Computed values

According to MACE-MPA-0 (machine-learned potential), Be₃Zn₃SeTe₅ [P3m1] has a volume per atom of 25.4 Å³/atom.
At the SevenNet-l3i5 (machine-learned potential) level, Ca₃HfTiO₇ [I4mm] (at 16 GPa) shows a volume per atom of 12.2 Å³/atom.
At the evGW0@r2SCAN level, C2H6Mg [P21/c] shows a computed minimum vertical band gap of 4.880 eV.
According to r2SCAN+rVV10, C₂₂H₈S₆ [P1̄] (at 1 GPa) has a harmonic mean of the directional hole effective masses of 2.478 m_0.
According to GGA-PBEsol, HgZn₄S₃Se₂ [Imm2] (-1.2% biaxial strain in the (100) plane) has a total energy per atom referenced to zero strain of 2.548 meV/atom and a mean biaxial stress (tension positive) of -1.466 GPa.
According to GGA-PBEsol, SrCaCuO₂F₂ [Cmcm] has a computed VBM–CBM gap of 0.00 eV.
According to r²SCAN, LiBeP [P6₃/mmc] has an electron band mass of 0.31 m_0.
At the DFT-LDA level, K2ZrTaN6 [Fm-3m] shows a volume per atom of 14.4 Å³/atom.
At the r²SCAN level, Cd3Zn5Te8 [R3m] (at 6 GPa) shows a volumetric strain of -9.909 %.
According to MS2, B₅PAs₂Sb₂ [Imm2] has a volume per atom of 14.8 Å³/atom.
At the SevenNet-l3i5 (machine-learned potential) level, Sr3RhC3P2N [Pm] shows a bulk elastic modulus of 32 GPa.
At the optB86b-vdW level, W₂MoSe₃STe₂ [P1] (P1 order with 46% unlike pairs) (remark: doubtful: it includes the strain energy of another functional's geometry) shows an energy difference ΔE with respect to the Cm arrangement having 42% dissimilar-atom pairs of 4.683 meV/atom.
According to PBEsol+SOC, Fe₃IrSi₄ [R3] has an electronic density of states near the Fermi level (within about 0.2 eV) of 0.717 states/eV per atom, a max. atomic spin moment m_s of 0.417 Bohr magnetons and a maximum absolute local orbital moment of 0.004 Bohr magnetons.
At the sX-LDA level, Fr₂NaLiSe₂ [P4̄m2] (-1.5% uniaxial strain along [100]) shows a computed VBM–CBM gap of 2.18 eV.
At the PBEsol+D3(BJ) level, CdHg₂S₃ [Cc] shows an enthalpy of formation of -0.44 eV per atom.
Experimentally, Pd (Fm-3m) has a Poisson's ratio of 0.39 (296 K, annealed) and a Debye temperature of 270 K (resistivity, Bloch-Grüneisen fit, high-temperature value (theta/3 to theta)). Experimentally, Pd (fcc, Fm-3m) has a longitudinal speed of sound of 4540 m/s, or 4.54 km/s (293 K) and a transverse speed of sound of 1900 m/s. At the PET-MAD-S 1.6 (machine-learned potential) level, dhcp palladium [P6₃/mmc] shows a c44 of 33.88 GPa, a Poisson's ratio (Hill) of 0.392, a speed of sound (longitudinal, polycrystalline) of 4.357 km s⁻¹, an aggregate shear-wave velocity V_S of 1.838 km s⁻¹ and a Debye characteristic temperature from elastic data of 251.2 K.
According to HSE, CsKCu₂C₄ [P4/mmm] (on the lattice of KRbCu2C4) has a computed VBM–CBM gap of 2.71 eV.
At the MACE-MPA-0 (machine-learned potential) level, Ba3Sc2Cu2O5S2 [I4/mmm] shows a volume per atom of 17.0 Å³/atom.
According to PET-OMAD-S (machine-learned potential), HgZnSeTe [Pmn2₁] has an enthalpy of formation of -0.34 eV per atom.
According to GGA-PBEsol, KInSe2 [I-42d] has a theoretical density of 4.041 g/cc, a ⟨d_NN⟩ of 2.751 Å, a unit-cell edge length a of 7.517 Å, a unit-cell edge length c of 9.071 Å and an average nearest-neighbor distance at the 4-coordinate K site of 3.245 Å.
According to PET-OMat-S (machine-learned potential), K₂TaBiSe₆ [R3] (remark: doubtful: the cells may differ in a second way, such as a distortion that only some of them made, so their differences needn't come from the stated change) has an enthalpy of formation of -0.57 eV per atom.
At the HSE level, Pt₂Ag₃ [I4/mmm] shows a c33 of 179.0 GPa, a c44 of 56.79 GPa, a Poisson's ratio (Hill) of 0.362, a speed of sound (longitudinal, polycrystalline) of 3.751 km s⁻¹, an aggregate shear-wave velocity V_S of 1.746 km s⁻¹ and a Debye characteristic temperature from elastic data of 230.3 K.
In the lab, PbO (Pbcm) shows a band gap of 2.7 eV (β-PbO massicot, orthorhombic). At the HSE06+D3(BJ) level, β-PbO [Pbcm] shows a computed VBM–CBM gap of 3.01 eV.
According to HSE, NbFeNi [Pma2] has a computed VBM–CBM gap of 0.00 eV.
According to SevenNet-0 (machine-learned potential), ScTiTaO₆ [P3̄1c] has a bulk elastic modulus of 162 GPa.
At the GGA-PBEsol level, UNi₂Ge₂ [I4/mmm] (remark: not the ground state) shows a spin polarization near the Fermi level of 55.07 %.
At the HSE03 level, Y₂TaNbSi₂ [P4̄m2] shows a volume per atom of 20.7 Å³/atom.
At the GGA-PBEsol level, MnFe₂Si [P4/mmm] (spins parallel) shows a unit-cell edge length a of 3.863 Å, a unit-cell edge length c of 2.826 Å, a theoretical density of 7.668 g/cc and a ⟨d_NN⟩ of 2.393 Å.
According to GGA-PBEsol, LaSm₃N₄ [Pm3̄m] has a net magnetization of 1.88 μB/atom.
At the r2SCAN+D3(BJ) level, C₂H₄Bi₄ [Cc] shows a harmonic mean of the directional hole effective masses of 1.028 m_0.
According to GGA-PBEsol, NaFeH₃ [P6₃/mmc] (spins up-up-down-down) has a net magnetization of 0.00 μB/atom.
At the HSE12s+SOC level, Sc₆Bi₂SbTe₃ [C2/m] shows an electronic density of states near the Fermi level (within about 0.4 eV) of 0.465 states/eV per atom.